amorphous oxide of Ga and Zn in the atomic ratio 2:1, O atom (bonded to 3 Ga; 3.53 Å from the defect) at an O vacancy holding one H (charge +1; as H on metal; the missing O was bonded to 3 Ga; nearest metals Ga at 1.6 Å, Ga at 2.2 Å, Ga at 2.7 Å, Zn at 3.2 Å and Ga at 3.5 Å); LAK on r²SCAN geometries (remark: such values missed their lab check; a learned potential made the glass); ¹⁷O QCC (C_Q) 3.88 MHz
amorphous In-Ga-Zn oxide (In:Ga:Zn = 1:1:2), Zn atom (bonded to 4 O at 1.98 to 2.02 Å), defect-free, quenched sample 8; r²SCAN with semicore states (remark: such values missed their lab check; a learned potential made the glass); zinc-67 quadrupolar coupling C_Q -13.3 MHz
wurtzite AlN (space group P63mc), complex of a Be-on-Al substitution and a Ti-on-Al substitution, charge -1, spin 1/2, about Cs symmetry, nucleus: Al with 4 N at 1.85 to 1.92 Å, 3.07 Å from the atom with the most spin, mean of 2 alike; hybrid DFT (HSE06); e²qQ/h of ²⁷Al 3.78 MHz; asymmetry parameter of the electric-field-gradient (EFG) tensor 0.38; spin-up minus spin-down electron count in the atom's Voronoi cell 0.003 electrons; spin-up minus spin-down p occupation in the atom's PAW sphere 0.001 electrons
OH-covered monoclinic HfO2(-111) (2.3 terminal OH nm⁻², 2.3 bridging OH nm⁻²), band of the O-H stretch of hydrogen-bonded OH bonded to three Hf (one mode per cell) at the reacting site after the step O-H* + O-MoO2Cl* → (O)2MoO2* + HCl (earlier: MoO2Cl2 binds at O-H and loses Cl as HCl), cell covering 1.3 square nanometres; rev-vdW-DF2 (remark: other bonds also changed, which the equation doesn't show; the product may have lower forms); average length of the stretching bonds 0.984 Å
Pca2₁ ZrO2 with Mg on 3.12% and Ta on 6.25% of the cation sites, mechanically free, single SQS configuration Zr29Ta2MgO64, uniform polarization flip, spacer layers turn polar and polar layers turn into spacers; r²SCAN+rVV10 (remark: the band's highest image may be no saddle; another path to the same state is lower); volume per cation site (TS) 36.18 Å^3; calculated electronic band gap (at the transition state) 4.67 eV
tetragonal SrTiO3 (space group I4/mcm), Pd on Ti's site, charge -2, spin 1, about Ci symmetry, nucleus: Ti with 6 O at 1.80 to 2.02 Å, 3.9 Å from the atom with the most spin, mean of 4 alike; hybrid DFT (HSE06) (remark: some of the distortion may be the host's own); spin-up minus spin-down electron count in the atom's Voronoi cell 0.024 electrons; integrated s spin density inside the atomic PAW sphere 0.002 electrons; spin-up minus spin-down p occupation in the atom's PAW sphere 0.003 electrons; d-projected spin magnetization within the atom's PAW sphere 0.025 electrons
rutile SnO2, complex of an Al-on-Sn substitution and a Ta-on-Sn substitution, charge +1, spin 1/2, about Cs symmetry, nucleus: Sn with 6 O at 2.07 to 2.08 Å, 4.6 Å from the atom with the most spin; r²SCAN on HSE06 geometries; spin-up minus spin-down electron count in the atom's Voronoi cell -0.001 electrons
loss of one H atom from adsorbed PH2 to the Co/Si-terminated CoSi2(110) surface, leaving PH* and H*; rev-vdW-DF2 (remark: not checked against measurements); reaction energy with each species adsorbed separately -0.01 eV
Ga7AlAs8 (space group F-43m), Na at an interstitial site, ordered alloy; r²SCAN with HSE06 band edges (remark: a lower state may be missing); highest stable charge state 1 e; minimum stable charge q_min 0.00 e
Si(100)-2×1 surface saturated with H–Si–Si–OH dimers, all oriented the same way within a row, Co atom (in C3HCoNO4; bonded to 3 C and N, and to Si of the surface) of reacted Co(CO)3(NO) (turned into C3HCoNO4 (with H from the slab, on Si)), coverage 0.85 × 10¹⁴ cm⁻²; r²SCAN on r²SCAN+rVV10 geometries (remark: the surface is metastable, as it has a lower form; other products may be lower); Bader charge on Co in the ground state 0.36 e; Bader charge of Co with the core hole (hole charge included) 0.26 e; gain in QTAIM electron population of the adsorbate due to the core hole (exaggerates the charge transfer) 0.42
MgAl2O4 spinel, K-on-Al substitution; r²SCAN with HSE06 band edges + a polaron self-interaction correction; 0–0 transition energy for electron capture starting from charge state -1 4.40 eV; dFC (electron capture, initial charge state -1) 1.25 eV; mean phonon energy ħω for electron capture at q = -1 72 meV; lower bound to the Huang-Rhys S factor for electron capture at a centre in charge state -1 17.4; classical electron capture barrier ΔEb (initial charge -1) 1.99 eV; free-to-bound emission linewidth at 300 K (electron capture in charge state -1) 0.75 eV
AlH3(N(CH3)3) on the Al/Ru-terminated RuAl(110) surface; rev-vdW-DF2; smallest bond length between Al of the adsorbate and Ru of the surface 2.54 Å; shortest aluminum-aluminum bond from adsorbate to surface 2.88 Å; smallest bond length between H of the adsorbate and Ru of the surface 1.68 Å; Al–N bond length in the adsorbate 2.11 Å; longest intra-adsorbate C-N bond length 1.49 Å; longest intra-adsorbate Al-H bond length 1.94 Å